According to r²SCAN, oxygen in an interstitial position in PtAl₂ (Fm3̄m) (H₂O and H₂ partial pressures of 1 bar each, compound formation neglected) (remark: not checked against measurements; a lower, broken-up form of the interstitial isn't counted) has a log10 of the oxygen solubility (atoms per host atom) at 100 °C of -9.0, a log10 of the oxygen solubility (atoms per host atom) at 400 °C of -5.5 and a log10 of the oxygen solubility (atoms per host atom) at 800 °C of -3.7.
According to RPBE//rev-vdW-DF2, the reaction HCl* + O* → OH* + Cl* on Si-terminated C54-TiSi2(111) (remark: a lower minimum lies just before the saddle) has an activation barrier from reactants adsorbed at infinite separation of 0.12 eV.
According to HSE06, NaPd₃H₂ (Cmmm) (geometry optimized at the r²SCAN level, axis convention c < a < b) has a resistivity–mean free path product for transport along a, constant-λ approximation of 24.2 ×10⁻¹⁶ Ω m², a resistivity–mean free path product for transport along b, constant-λ approximation of 22.0 ×10⁻¹⁶ Ω m², a (ρ₀λ)_c, constant mean free path of 10.6 ×10⁻¹⁶ Ω m² and a resistivity times electron mean free path (same λ for all states, from the directional mean of the conductivity) of 16.6 ×10⁻¹⁶ Ω m².
At the RPBE level, TaN (Fm3̄m) (tensile loading in the [111] direction, uniaxial stress state) (remark: in r2SCAN the structure is unstable, or nearly so, even before it's strained) shows a true tensile stress at 1% strain of 1.28 GPa, a true tensile stress at 2.5% strain of 3.23 GPa, a true tensile stress at 5% strain of 6.77 GPa, a true tensile stress at 7.5% strain of 10.0 GPa, a true tensile stress at 10% strain of 12.3 GPa and a true tensile stress at 12.5% strain of 14.3 GPa.
At the ωB97M-V/C-PCM//B3LYP-D4 level, Si–Si scission by OH⁻(aq) at SiHF-Si in a Si(100) cluster model (edge site, H-terminated Si10 cage) (microsolvated by 3 extra waters, 1 mol/L etchant, associative route) (remark: this method missed its lab check; in ωB97M-V/SMD it lies below a neighboring minimum, so is no barrier from that side) shows a Gibbs activation energy ΔG‡ of TS1 measured from the separate reactants (2 H transfers with formation of the Si-O bond, 25 °C) of 35.8 kJ/mol.
At the transition-state theory with Eckart tunneling on PBE0-D3(BJ)//ωB97X-D3(BJ) level, the gas-phase oxidative addition Rh(CH2CHCH2)(CO)2 + Si2H6 → Rh(CH2CHCH2)(SiH3)2(CO)2 (remark: the same calculation in ωB97M-V missed its lab check on rates; may be far slower at low pressure) shows a log₁₀ of the rate coefficient in cm³ molecule⁻¹ s⁻¹ at 100 °C in the high-pressure limit of -19.0, a log₁₀ of the rate coefficient in cm³ molecule⁻¹ s⁻¹ at 200 °C in the high-pressure limit of -18.1, a log₁₀ of the rate coefficient in cm³ molecule⁻¹ s⁻¹ at 300 °C in the high-pressure limit of -17.5 and a log₁₀ of the rate coefficient in cm³ molecule⁻¹ s⁻¹ at 400 °C in the high-pressure limit of -17.1.
According to HISS, H_i point defect near the interface of a-Al₂O₃ on a-InGaZnO₄ (4.5 Å from interface 1 in a-InGaZnO₄, bonded to 1 O for q = +1 and to 1 Ga for q = -1) (remark: one site in one model; a metastable level in HSE06; the glass itself may hold the carrier; the H stays a proton, with its electrons on the stack's own atoms; the same calculation in HSE06 missed its lab check) has a thermodynamic charge-state transition energy (0/-1) measured from the valence band top of amorphous InGaZnO₄ of 2.57 eV.
According to HSE06, Pb on W's site in 2H-WSe2 (P63/mmc) (remark: spin-orbit coupling matters here, and is left out) has an E(0/-) - E_VBM of 0.61 eV, an E_CBM - E(0/-) of 0.91 eV, an E(-/2-) - E_VBM of 1.13 eV and an E_CBM - E(-/2-) of 0.38 eV.
At the r²SCAN level, strontium substituting for indium in ZnInGaO₄ (R3m) shows a Q_Bader(Sr), q = -1 of 1.58 e.
According to DLPNO-CCSD(T)/CBS//B3LYP-D4 plus ωB97M-V/SMD solvation, the aqueous reaction SiF3(CH2SiH3) + H2O → SiH3(CH3) + SiF3(OH) (undissociated molecules at 1 mol/L in pure water, no explicit solvent) (remark: checked against only a few measurements) has a Gibbs free energy change for the reaction at 25 °C of -84.2 kJ/mol.
According to B2GP-PLYP-D3(BJ)//ωB97X-D3(BJ), the gas-phase dissociative ionization e⁻ + Ir(hfac)(C2H4)2 → Ir(hfac)(C2H4) + C2H4⁺ + 2 e⁻ (hfac: hexafluoroacetylacetonato) (remark: not checked against measurements) has a thermodynamic threshold energy at 0 K of 12.85 eV.
According to r²SCAN, an O atom (bonded to 3 In and 1 Zn; 3.89 Å from the defect) at interstitial H (charge +1; as a hydroxyl; nearest metals Zn at 2.3 Å, Zn at 2.4 Å, In at 2.6 Å, In at 2.6 Å and In at 2.8 Å) in non-crystalline In–Ga–Zn oxide with [In]:[Ga]:[Zn] = 3:1:2 (remark: not checked against measurements; a learned potential made the glass; without the cell's charged background, about 0.2 eV higher per unit of positive charge; with the core hole its sign may differ) has an initial-state O 1s binding energy relative to the average for oxygen in the defect-free film of 0.04 eV and an initial-state ΔBE(O 1s) vs. the same atom without the defect of -0.19 eV.
At the PBEsol on r2SCAN geometries level, the (3,2) stacking fault on (0001) in SiC (P6₃mc) (4H polytype, Zhdanov symbol read in the direction of the Si-terminated face) (remark: not checked against measurements) shows a fault energy per unit area of 2.6 mJ/m².
According to r2SCAN+rVV10, the reaction P-O + HCl → P-Cl + H-O of one molecule with one P-O bond in phosphosilicate glass with one P to eight Si (modelled as Si32P4O74) (at one 1.58 Å bond picked for a low transition state, with the attacked P bonded to 4 O, and the leaving O to 1 P and 1 Si at an angle of 137° to the bond, in the product) (remark: the glass is a bond-switching model) has a distance between the attacked P and the leaving O of 3.03 Å, a P···Cl separation of the attacked centre and the guest molecule's Cl of 1.98 Å, a separation of the migrating hydrogen from the molecule-derived chlorine of 4.25 Å and an O(leaving)–H(transferred) distance of 0.98 Å.
According to DD-PBE0 on HSE06 geometries, hydrogen in an interstitial position in AlN (charge 0, spin 1/2, about C3v symmetry, nucleus: Al with 4 N at 1.89 to 1.90 Å, 2.45 Å from the atom with the most spin, mean of 3 alike) (remark: this charge is never the stable one) has an aluminum-27 nuclear quadrupole coupling eQV_zz/h of 1.35 MHz and a site spin magnetisation (Voronoi-cell integration) of -0.001 electrons.
At the HSE06 level, an oxygen vacancy next to hydrogen in an interstitial position in hafnon (HfSiO₄) (charge 0, spin 1/2, about Cs symmetry, nucleus: Si with 1 H at 1.47 Å and 3 O at 1.62 Å, 3.18 Å from the atom with the most spin) (remark: this charge is never the stable one; the isotropic part lacks core polarization) shows a smallest-magnitude principal value of the ²⁹Si hyperfine tensor of -319 MHz, a ²⁹Si hyperfine parameter A2 (principal values ordered by magnitude) of -319 MHz and a silicon-29 hyperfine interaction along the principal axis of strongest coupling of -349 MHz.